First-principles data

PET-OMAD-S (machine-learned potential) run on PtPd4Ag2Au2 [Immm] finished: G_Hill = 49.26 GPa, aggregate Young's modulus Y (VRH) = 135.0 GPa, max. Γ phonon freq. (computed cell) = 184.8 cm⁻¹, energy of mixing ΔE_mix (reference states: PtPd4Ag4 and PtPd4Au4, both in space group I4/mmm) = -7.295 meV per atom, Hill-averaged Poisson ratio = 0.370, longitudinal wave velocity of the polycrystalline aggregate = 4.037 km/s
r²SCAN+SOC run on MoSi2-type Ti2Pd [I4/mmm], Au substituting for Pd, 1 in 9 (remark: doubtful: it includes the strain energy of another functional's geometry) finished: substitution energy E_sub = 0.28 eV
r²SCAN+SOC run on ordered Ta1.5Nb1.5WC2 [P3m1], Pb_Ta center (site 2 of 3), site fraction 1/12 finished: substitution energy E_sub = 4.41 eV
PET-OMat-S (machine-learned potential) run on Y5PdCu4 [P4/mmm] finished: ΔEf = -0.38 eV/atom
r2SCAN run on In6N4PAs [P3m1] finished: a-axis lattice constant = 3.740 Å, lattice parameter c = 18.81 Å
r2SCAN run on 413 MAX phase Ti4AlN3 finished: a-axis lattice constant = 2.985 Å, lattice parameter c = 23.41 Å; vs observed: a = 2.99, c = 23.37 Å
HSEsol run on Fe2PtPdSi2 [P4mm] finished: mean density of states in a window of roughly ±0.4 eV centred on EF = 0.319 states/eV per atom, spin polarization around the Fermi energy = -27.34 %, largest single-site spin moment (m_max) = 2.523 μ_B
HSE06 run on LaZnNiGe2(100) surface [I-4m2], 4.1 Å slab finished: work function φ = 3.86 eV